Simulation summary

crystal	system	functional	remark	result
V_O in amorphous In-Ga-Zn-O (In:Ga:Zn = 5:1:3 at. ratio)	mean over samples	DD-PBE0	a learned potential made the glass; not checked against measurements; some of its traps are shallow in r2SCAN, and may ionise in a larger cell	(+2/0) charge transition level below the conduction band minimum, between the most stable site of each charge state -0.19 eV
H_i defect in amorphous Ga-Sn oxide, cation ratio Ga:Sn = 1:1	mean over sites	r2SCAN	a learned potential made the glass; not checked against measurements; the RPA puts such levels lower in energy; some of its traps are shallow in r2SCAN, and may ionise in a larger cell	(−/+) transition level below the conduction band -0.64 eV; E_CBM − ε(+1/-1), with any energy-lowering hop made in each charge state -0.62 eV
Ga_B–H_ad complex in free-standing monolayer h-BN	-	HSE06	the conduction band edge is a weakly bound state; such values missed their lab check	(0/+) donor level below the conduction band 4.57 eV; (−/0) acceptor level below the conduction band 3.06 eV
V_O in amorphous In-Ga-Zn-O (In:Ga:Zn = 3:1:1 at. ratio)	mean over sites	HSE06	a learned potential made the glass; not checked against measurements; the RPA puts such levels lower in energy; some of its traps are shallow in r2SCAN, and may ionise in a larger cell; leaves out sites that trap nothing; at some sites another trap is over 1 eV lower	ε(+2/0) below the CBM, with both charge states at the same site -0.21 eV